DFT results

At the PBEsol level, HfSi3C4 (P3m1) shows a theoretical direct gap Eg,dir of 0.909 eV.
At the PBE+rVV10L level, Hf3TiS8 (P-3m1) shows a theoretical direct gap Eg,dir of 0.434 eV.